First-principles data

Nb5 P8 Ta3 (P3m1) was studied in PET-OMat-S (machine-learned potential), where its Hill shear modulus equals 119.5 GPa, its polycrystalline Young's modulus (Hill) equals 296.4 GPa, its second-order elastic constant C11 equals 274.5 GPa, its second-order elastic constant C12 equals 119.6 GPa, its second-order elastic constant C13 equals 130.6 GPa and its second-order elastic constant C33 equals 438.6 GPa.

Within r²SCAN+rVV10, hcp Pt (remark: doubtful) is found to have an electronic DOS g(EF) of 1.399 states/eV per atom.